{"compound": "AuI", "space_group": "P42/ncm, tetragonal", "method": "HSE06 hybrid DFT", "theoretical lowest direct bandgap [eV]": 2.61}